## cadmium(II) chloride [R-3m], two-dimensional (2D) nanosheet, 2L
rev-vdW-DF2 results
energy of cleavage: 0.20 J/m2

## MgRh3In2 [P-3m1], (10-10) surface, 11.6 Å film
r2SCAN+D3(BJ)-ATM results
surface energy σ: 2.14 J/m2